First-principles data

dimagnesium titanate (#55) by PET-MAD-S 1.6 (machine-learned potential) => energy relative to the Fd-3m structure 65.97 meV/atom
ordered SnS1.5Se0.5 (#44) by r²SCAN => volume 24.6 Å³ per atom
NaClF (#139) by r²SCAN => formation energy -1.93 eV per atom
SrRu2Ga3 (P6/mmm), on the lattice of CaRu2Ga3 by GGA-PBEsol => resistivity from phonons at 300 K (in the basal plane) 94.11 μΩ cm, resistivity from phonons at 300 K (along c) 24.10 μΩ cm, electron-phonon coupling constant λ 0.575, electrons' mean free path at 300 K 3.921 nm